Computed values

Ta2MoWN2 (space group P4mm) | r²SCAN-L (remark: doubtful: it includes the strain energy of another functional's geometry) | formation energy referenced to the P4/nmm phases of TaMoN and TaWN -1.403 meV per atom